First-principles data

Compound	System	Method	Remark	IIR per cell (E ⊥ surface) [km/mol]
α-cristobalite SiO₂(101) surface with 4.9 single silanol groups per nm²	band of the bend of OH bonded to Si (the lower in wavenumber of 2 such; one mode per cell) at the reacting site after the step Ge-O-H* + Hf(NMe2)4 → Ge-O-Hf(NMe2)3* + HNMe2 (earlier: GeCl4 binds at O-H and loses Cl as HCl, then H2O replaces the grafted group's Cl with OH, releasing HCl (three times)), lateral cell size 1.6 nm²	r2SCAN+rVV10	not checked against measurements; the product may have lower forms	1.2